r2SCAN+rVV10 predicts that the etch step *GaF + HF(g) → *GaF-F + H (on 1 N) (HF splitting its H-F bond) on GaN(0001), with three F for every four top Ga atoms (at a site where one Ga atom starts bonded to F at 1.77, N at 1.95, N at 1.97, N at 1.97 Å, 1.05 nm² cell) (remark: the polar slab has an unscreened field; the saddle covers only a later part of the step) has a Ga-F separation at the saddle point (bond formed in the reaction) of 1.91 Å, an interatomic F-H distance in the activated complex (bond cleaved by the reaction) of 1.14 Å and a lower bound on the imaginary frequency of the transition state of 805 cm^-1.

r2SCAN+rVV10 gives the etch step *Ga + *AsH + HF(g) + NH3(g) → *Ga-F + *AsH-H + NH3(g) (HF splitting its H-F bond over Ga and AsH, with NH3 as the proton's relay) on GaAs(100) (2×2) with As-dimer termination, one H on each dimer (lateral cell area of 1.28 nm²) (remark: the saddle covers only a later part of the step) a Ga-F separation at the saddle point (bond formed in the reaction) of 1.84 Å, a N-H separation at the saddle point (bond formed in the reaction) of 1.01 Å, an As-H separation at the saddle point (bond formed in the reaction) of 1.65 Å, an interatomic F-H distance in the activated complex (bond cleaved by the reaction) of 2.20 Å, an interatomic N-H distance in the activated complex (bond cleaved by the reaction) of 1.54 Å and a lower bound on the imaginary frequency of the transition state of 294 cm^-1.